r2SCAN gives RhCoTiHf (space group F-43m) (remark: metallic, and in good metals electrons carry most of the heat) a bulk over shear modulus of 2.56, a longitudinal sound speed of 5.03 km/s, a transverse sound speed of 2.55 km/s, a mean sound speed of 2.86 km/s, a Debye temperature of 341 K and a minimum lattice thermal conductivity of 0.91 W/(m K).

r2SCAN predicts that Pd2Mg5Ba (space group Immm) (remark: metallic, and in good metals electrons carry most of the heat) has a bulk over shear modulus of 2.21, a longitudinal sound speed of 4.05 km/s, a transverse sound speed of 2.15 km/s, a mean sound speed of 2.40 km/s, a Debye temperature of 248 K and a minimum lattice thermal conductivity of 0.56 W/(m K).

r2SCAN gives PtPbF6 (space group R-3m) a bulk over shear modulus of 3.24, a longitudinal sound speed of 3.50 km/s, a transverse sound speed of 1.64 km/s, a mean sound speed of 1.84 km/s, a Debye temperature of 230 K and a minimum lattice thermal conductivity of 0.66 W/(m K).

r2SCAN gives GaZnAg2S4 (space group I-4) (remark: metallic, and in good metals electrons carry most of the heat) a bulk over shear modulus of 3.79, a longitudinal sound speed of 4.46 km/s, a transverse sound speed of 1.97 km/s, a mean sound speed of 2.23 km/s, a Debye temperature of 239 K and a minimum lattice thermal conductivity of 0.61 W/(m K).